indium gallium oxide (amorphous, 1 In per 2 Ga), O atom (bonded to 2 In and 1 Ga; 3.47 Å from the defect) at an O vacancy (charge 0; the missing O was bonded to 2 Ga; nearest metals Ga at 1.6 Å, Ga at 1.7 Å, Ga at 2.6 Å, In at 3.3 Å and In at 3.5 Å)
functional: r2SCAN
remark: not checked against measurements; a learned potential made the glass; with the core hole its sign may differ
initial-state O 1s binding-energy shift (relative to its element's mean in the defect-free film): -0.08 eV
initial-state O 1s binding-energy shift (relative to the same atom without the defect): -0.11 eV

amorphous phase of InGaZnO₄ (270 K/ps quench), O atom (bonded to 1 In, 2 Ga and 1 Zn; 3.60 Å from the defect) at interstitial H (charge +1; as a hydroxyl; nearest metals Ga at 2.4 Å, Zn at 2.5 Å, Ga at 3.2 Å, Ga at 3.3 Å and In at 3.4 Å)
functional: r2SCAN
remark: not checked against measurements; a learned potential made the glass; without the cell's charged background, about 0.2 eV higher per unit of positive charge; with the core hole its sign may differ
initial-state O 1s binding-energy shift (relative to its element's mean in the defect-free film): 0.70 eV
initial-state O 1s binding-energy shift (relative to the same atom without the defect): 0.29 eV